Calculated properties

compound	symmetry	case	theory	atomic volume [Å³ per atom]
trigonal Co₂Ni₂PbGe	P3m1, #156	at p = 2.5 GPa	GGA-PBEsol	12.8
orthorhombic RuCoNi₂Al₅	Pmm2, #25	at p = 8 GPa	SevenNet-0 (machine-learned potential)	14.0
hexagonal LaMn₂Li₃	P6/mmm, #191	[11̄00] axis strained uniaxially by +1.2%	GGA-PBEsol	18.9
monoclinic ZrTa₂N₃	C2/m, #12	[001] axis strained uniaxially by +1.5%	PET-OMat-S (machine-learned potential)	11.3